The reaction Ge-H* + Si3H8 → Ge-SiH2(SiH3)* + SiH4 on H-terminated Si0.5Ge0.5(100)-(2×1) (one H per dimer atom) (1.22 nm² supercell, gas pressure 10 Pa) was studied in transition-state theory on r²SCAN+rVV10 (remark: this method missed its lab check on sticking probabilities; one random arrangement of the alloy; with estimated vibrations), where its log10 of the prefactor of the reaction from the adsorbed state in s⁻¹ (250 °C) equals 12.5 and its log10 of the rate constant of the reaction from the adsorbed state in s⁻¹ (250 °C) equals -7.0.

Within transition-state theory on r²SCAN+rVV10, the reaction [C5H6O2]H* + CoCp2 → [C5H6O2]Co(C5H5)* + CpH (CoCp2 = bis(cyclopentadienyl)cobalt) at a full inhibitor layer of acetylacetone (enol) (bound by Hacac → C5H7O2* + ½ H2; 2.5 per nm²) on pristine Ru(0001) (1.57 nm² supercell, gas pressure 10 Pa) (remark: not checked against measurements; with estimated vibrations) is found to have a log10 of the prefactor of the reaction from the adsorbed state in s⁻¹ (250 °C) of 11.7 and a log10 of the rate constant of the reaction from the adsorbed state in s⁻¹ (250 °C) of -6.1.

Within transition-state theory on r²SCAN+rVV10, the reaction [C5H14NSi]* + Si2Cl6 → Cl* + [C5H14NSi]Si(SiCl3)Cl2* at a full inhibitor layer of (dimethylamino)trimethylsilane (bound by SiMe3(NMe2) → SiC5H14N* + ½ H2; 2.0 per nm²) on pristine W(110) (1.48 nm² supercell, gas pressure 10 Pa) (remark: not checked against measurements; an unconfirmed saddle; with estimated vibrations) is found to have a log10 of the prefactor of the reaction from the adsorbed state in s⁻¹ (400 °C) of 12.4.

Within transition-state theory on r²SCAN+rVV10, the reaction AlCl3 → AlCl2* + Cl* at a full inhibitor layer of butanethiol (bound by BuSH → C4H9S* + ½ H2; 5.9 per nm²), less one molecule per cell, on pristine Mo(110) (1.54 nm² supercell, gas pressure 10 Pa) (remark: not checked against measurements; from a constrained structure, not a true saddle; the top may be a constrained point on the way into the layer; with estimated vibrations) is found to have a log10 of the prefactor of the reaction from the adsorbed state in s⁻¹ (250 °C) of 12.9 and a log10 of the rate constant of the reaction from the adsorbed state in s⁻¹ (250 °C) of 6.0.

Within transition-state theory on r²SCAN+rVV10, the reaction Cl* + Hf(MeCp)2Me(OMe) → OMe* + Hf(MeCp)2MeCl (Hf(MeCp)2Me(OMe) = methoxo(methyl)bis(methylcyclopentadienyl)hafnium) on chlorinated m-HfO2(-111) (2.3 terminal Cl/nm², 6.9 bridging Cl/nm²) (1.31 nm² supercell, gas pressure 10 Pa) (remark: this method missed its lab check on sticking probabilities; includes the strain of a crowded layer; with estimated vibrations) is found to have a log10 of the prefactor of the reaction from the adsorbed state in s⁻¹ (250 °C) of 10.7 and a log10 of the rate constant of the reaction from the adsorbed state in s⁻¹ (250 °C) of -8.2.

The reaction [C6H5N]H* + Y(MeCp)3 → [C6H5N]Y(MeCp)2* + MeCpH (Y(MeCp)3 = tris(methylcyclopentadienyl)yttrium) at a full inhibitor layer of aniline (bound by aniline → C6H6N* + ½ H2; 4.5 per nm²), less one molecule per cell, on bare (100) face of TiN (1.78 nm² supercell, gas pressure 10 Pa) was studied in transition-state theory on r²SCAN+rVV10 (remark: not checked against measurements; from a constrained structure, not a true saddle; with estimated vibrations), where its log10 of the prefactor of the reaction from the adsorbed state in s⁻¹ (250 °C) equals 12.0 and its log10 of the rate constant of the reaction from the adsorbed state in s⁻¹ (250 °C) equals -23.6.

The reaction RuCpEt(CO)2 → Ru(C5H5)(CO)2* + Et* (RuCpEt(CO)2 = dicarbonyl(cyclopentadienyl)(ethyl)ruthenium) on native cobalt oxide, modelled as wurtzite CoO(0001) with 5.7 bridging OH/nm² (1.40 nm² supercell, gas pressure 10 Pa) was studied in transition-state theory on r²SCAN+rVV10 (remark: this method missed its lab check on sticking probabilities; a lower path may exist; the saddle may be that of another motion; with estimated vibrations), where its log10 of the prefactor of the reaction from the adsorbed state in s⁻¹ (250 °C) equals 11.9 and its log10 of the rate constant of the reaction from the adsorbed state in s⁻¹ (250 °C) equals -5.0.

The reaction HfCl4 → HfCl3* + Cl* on a-SiO2 in the dried state (surface concentration of free OH: 1.4/nm²) with Si sites that are strained and exposed (1.45 nm² supercell, gas pressure 10 Pa) was studied in transition-state theory on r²SCAN+rVV10 (remark: this method missed its lab check on sticking probabilities; one patch of a glass that a learned potential made; other bonds change too; the slab has a lower form; with estimated vibrations), where its log10 of the prefactor of the reaction from the adsorbed state in s⁻¹ (250 °C) equals 12.9 and its log10 of the rate constant of the reaction from the adsorbed state in s⁻¹ (250 °C) equals 3.2.